HfZrAl3 (space group C2), 4 + 4 superlattice / r2SCAN meta-GGA / mean distance from Zr to its 13 nearest neighbours 3.086 Å / mean distance from Hf to its 13 nearest neighbours 3.077 Å